low-density non-crystalline InGaZnO₄ (mass density 4.75 g/cm³), O atom (bonded to 1 In and 2 Ga; 2.97 Å from the defect) at an O vacancy holding one H (charge +1; as H on metal; the missing O was bonded to 1 In, 1 Ga and 2 Zn; nearest metals Zn at 1.7 Å, Zn at 1.9 Å, Ga at 2.2 Å, In at 2.5 Å and Zn at 3.1 Å); HSE06 on r2SCAN geometries (remark: such values missed their lab check; a learned potential made the glass); quadrupole coupling C_Q of ¹⁷O 6.46 MHz
orthorhombic K₃Au₅Pb in Imma, structure optimized with r2SCAN, axes chosen so that b > c > a; LAK + Boltzmann transport with a constant mean free path (remark: not checked against measurements); transverse orbital magnetoresistance Δρ/ρ (averaged over three axes, with field times mean free path at 100 T nm) 3.5 %; transverse orbital magnetoresistance Δρ/ρ (averaged over three axes, with field times mean free path at 1000 T nm) 88 %; longitudinal orbital magnetoresistance Δρ/ρ (averaged over three axes, with field times mean free path at 100 T nm) 2.3 %; longitudinal orbital magnetoresistance Δρ/ρ (averaged over three axes, with field times mean free path at 1000 T nm) 38 %
the reaction Cu(acac)2* → Cu(CH3C(O)CHC(CH2)O)(acac)* + H* on Al-terminated θ-CuAl2(001) precovered with 5.5 C2H5 per nm², 1.83 nm² cell, acac: acetylacetonate; optB88-vdW//rev-vdW-DF2 (remark: the same calculation in rev-vdW-DF2 missed its lab check on clean surfaces' barriers; the surface itself rearranges; the layer rearranges into a higher form than its reference, and a lower one may exist); energy of the transition state relative to the gas-phase reactant -0.05 eV
InCl₃ on clean Co(0001), adsorbed as the whole molecule, 1.19 per square nanometre; r2SCAN+rVV10 (remark: at best metastable, as a reacted form is lower in r2SCAN+rVV10); shortest bond from adsorbate In to surface Co 2.67 Å; shortest bond from adsorbate Cl to surface Co 2.50 Å; largest change in In-Cl bond length on adsorption 0.216 Å
CoSi(100) surface reaction SiI₂N(C(CH₃)(NCH(CH₃)₂))(CH(CH₃)₂) → iPr-amd + SiI₂ (Co/Si termination, all species adsorbed), iPr-amd: N,N'-diisopropylacetamidinate; rev-vdW-DF2 (remark: this method missed its lab check; the barrier may be too low, as DFT didn't follow the whole path); activation barrier from the adsorbed reactant 0.35 eV
orthorhombic NiSi in Pnma, vacancy-assisted Ru migration, substitutional on the Ni site, paired with a Ni vacancy, b < a < c setting; PBEsol on r2SCAN geometries (remark: not checked against measurements; activation energies built on it missed their lab check); migration barrier (along [100]) 2.74 eV; upper bound on the migration barrier (in all three dimensions) 2.91 eV; top of the highest hop in which the guest moves (above the lowest guest-vacancy pair) 2.91 eV
hydroxylated monoclinic HfO2(001), with 7.6 bridging OH per nm², reaction O-H* + GaMe3 → O-GaMe2* + CH4 (first ligand exchange), lateral cell size 1.06 nm²; transition-state theory on HSE06-D3(BJ)//r2SCAN+rVV10 (remark: r2SCAN+rVV10 missed its lab check on barriers); log10 of the rate of crossing the barrier in s⁻¹ (from the gas at 1 Torr, per free site, 400 °C) 4.4; log10 of the rate constant of crossing the barrier in s⁻¹ (from the adsorbed state, 100 °C) 5.2; log10 of the rate constant of crossing the barrier in s⁻¹ (from the adsorbed state, 200 °C) 6.9; log10 of the rate constant of crossing the barrier in s⁻¹ (from the adsorbed state, 300 °C) 8.0; log10 of the rate constant of crossing the barrier in s⁻¹ (from the adsorbed state, 400 °C) 8.7
MoO(CH₃)Cl adsorbate on Mo(110); rev-vdW-DF2 (remark: some starts fell apart, so it may be short-lived); longest C-H bond length within the adsorbate 1.15 Å; Mo-Cl bond length within the adsorbate 2.62 Å; Mo-O bond length within the adsorbate 2.22 Å
beta-Si3N4 in P63/m, C on Si's site, charge 0, Cs symmetry, local vibrational mode: the 2nd highest of 3, in a phonon gap; RPBE at r2SCAN's lattice (remark: its lab check passed, but had no case like this; may lie within the host's longitudinal optical band); harmonic wavenumber 763 cm-1
aqueous-phase Si–O bond scission in the SiO₂ model cluster Si(OH)₂F-OSi(OH)₃ by H2O with the assistance of ethylenediamine (EDA), 3 additional explicit water molecules, 1 M etchant, associative mechanism; ωB97M-V/C-PCM//B3LYP-D4 (remark: this method missed its lab check); Gibbs energy of the reactant complex relative to the separated reactants (25 °C) -8.5 kJ/mol; Gibbs energy of the first transition state relative to the separated reactants (Si-O forms and H transfer, 25 °C) 21.7 kJ/mol; Gibbs energy of the intermediate relative to the separated reactants (adduct, 25 °C) -5.6 kJ/mol; Gibbs energy of the second transition state relative to the separated reactants (Si-O breaks and H transfer, 25 °C) 22.6 kJ/mol; Gibbs energy of the product complex relative to the separated reactants (25 °C) 3.2 kJ/mol
hexagonal La₂O₃, Zr interstitial defect (Zrᵢ), lowest-energy state along the hop path; r²SCAN (remark: not checked against measurements); relaxation volume (charge +4, Fermi level at the valence band top) 40.7 Å³; relaxation volume (charge +4, Fermi level at the conduction band bottom) 41.9 Å³
the gas-phase reaction SiMe3(OEt) + HF → SiMe2F(OEt) + CH4; r2SCAN-D4//PBE0-D3(BJ) (remark: not checked against measurements; the barrier from the reactants' complex may be much higher); activation enthalpy at 298 K (one step, from separated reactants) 108.5 kJ/mol
zinc-blende GaAs, Pt incorporated on the Ga sublattice (PtGa), -1 charge state, 1 × 10²⁰ defects per cm³, excluding phonon scattering by free carriers; r2SCAN + T-matrix and Boltzmann transport (remark: this method missed its lab check on dopants that give free carriers; rough, as its electronic state depends on the k-points; sensitive to a small gap between the defect's levels); lattice thermal conductivity at 300 K (with only the defect's mass change) 25.8 W/(m K)
interstitial O in non-crystalline In-Zn oxide of metal ratio In:Zn = 1:1, site that forms a peroxide in charge state 0, with one O bonded to Zn at 2.12 Å and In at 2.19 Å and the other to In at 2.25, 2.34 and 2.55 Å; r²SCAN (remark: a learned potential made the glass; not checked against measurements, and a related check on crystals missed; one site in one model; includes a lasting rearrangement of the glass); transition level above valence band (0/-2) 0.71 eV
a-InGaZnO (In:Ga:Zn = 2:3:1) with one O atom replaced by F, for E_F at the conduction band minimum and ½F₂ and ½O₂ reservoirs, at the oxygen site formerly bound to gallium at 1.86 and 2.06 Å and indium at 2.20 and 2.23 Å; HISS (remark: a learned potential made the glass; not checked against measurements; one site in one model); formation energy (charge +1) 0.44 eV
monoclinic (P21/c) Hf₀.₅Zr₀.₅O₂ with Gd on 12.5% and Si on 6.25% of cation sites and compensating vacancies on 3.12% of O sites, fully relaxed Hf₁₃Zr₁₃Gd₄Si₂O₆₂ supercell, one special quasi-random structure; HSE06 on r2SCAN+rVV10 geometries (remark: not checked against measurements; a more distorted form of the stress-free polar phase is lower; 4f levels left out); highest filled level relative to the polar Pca21 phase's (aligned at the anions) 0.10 eV; lowest empty level relative to the polar Pca21 phase's (aligned at the anions) -0.19 eV
amorphous In-Ga-Zn oxide (In:Ga:Zn = 1:1:2), Zn atom (neighbours O at 1.90, 2.03 and 2.03 Å; H at 1.68 Å; nearest metal In at 2.84 Å; 1.68 Å from the defect) at interstitial H (charge -1; as H on metal; nearest metals Zn at 1.7 Å, In at 2.0 Å, Zn at 2.5 Å, Ga at 3.1 Å and Zn at 3.1 Å); LAK on r2SCAN geometries (remark: such values missed their lab check; a learned potential made the glass; usually not the lowest form at this charge); quadrupole coupling C_Q of ⁶⁷Zn -20.0 MHz; field-gradient asymmetry η 0.28
In-Zn-O in the amorphous phase (In:Zn at. ratio 2:1), metal with a share of the trapped electrons at an O vacancy holding one H (charge -1; with two electrons trapped on metals); HSE06 on r2SCAN geometries (remark: such values missed their lab check, which had only other elements; a learned potential made the glass; most sites may ionize in a larger cell; some sites aren't minima in HSE06; most sites include a lasting rearrangement of the glass; most sites are probably less stable than at charge +1); size of the quadrupole coupling C_Q of ¹¹⁵In (mean over 4 sites where that is In) 274 MHz; size of the quadrupole coupling C_Q of ¹¹⁵In (lowest of 4 sites where that is In) 188 MHz; size of the quadrupole coupling C_Q of ¹¹⁵In (highest of 4 sites where that is In) 376 MHz; scatter (1σ) of the size of the quadrupole coupling C_Q of ¹¹⁵In (over 4 sites where that is In) 98 MHz
Zn-Hf co-doped wurtzite AlN with 4.17% Zn and 4.17% Hf on the cation sites, unstressed, one Al₄₄Zn₂Hf₂N₄₈ SQS, uniform polarity inversion across the flat-layer hexagonal state; PBEsol (remark: not checked against measurements); switching barrier 176.1 meV per formula unit; energy of the reversed state relative to the start, with the dopants left in place 2.9 meV per formula unit; spontaneous polarization (half the charge switched along c) 130.5 μC/cm²
gas-phase dissociative electron attachment e⁻ + InMe(iBu) → In(iBu)⁻ + CH3; CCSD(T)//ωB97X-D3(BJ) (remark: not checked against measurements); thermochemical threshold energy at 0 K 0.85 eV
gaseous SeH(NCO), name: hydrido(isocyanato)selenium; ωB97M-V without VV10//ωB97X-D3(BJ) (remark: not checked against measurements); mean static electronic polarizability 7.51 Å³
one Mg atom on freestanding single-layer h-BN with an isolated B monovacancy; RPBE on r2SCAN+rVV10 geometries (remark: the same calculation in r2SCAN+rVV10 missed its lab check); binding energy (at its deepest site, against the free atom, positive if bound) 5.56 eV; energy relative to the free atom (at the transition state for passing through) -4.28 eV; energy relative to an adatom on the pristine sheet (at its deepest site) -5.61 eV; energy relative to an adatom on the pristine sheet (at the transition state for passing through) -4.34 eV
clean amorphous Al₂O₃ surface, surface O atom (bonded to 2 Al; 3.7 Å below the adsorbate-free surface's top heavy atom) beside reacted HF (split into F (on Al) and H (on O)), 0.90 nm⁻² coverage; r2SCAN ΔSCF on r2SCAN+rVV10 geometries (remark: its lab check passed, but had no case like this; one small patch, and a learned potential made the glass; other products may be lower); core-level O 1s binding energy (from the vacuum level of the adsorbate-free surface, calibrated to one measured line) 535.56 eV; core-level O 1s binding-energy shift (relative to the substrate's own line) -1.31 eV; initial-state part of the O 1s shift (relative to the substrate's own line) -1.26 eV; final-state (screening) part of the O 1s shift (relative to the substrate's own line) -0.05 eV
Σ9 (552)/(-1-12)[1-10] asymmetric tilt grain boundary in bcc Fe; RPBE (remark: the same calculation in r2SCAN missed its lab check); grain boundary energy 1.614 J/m²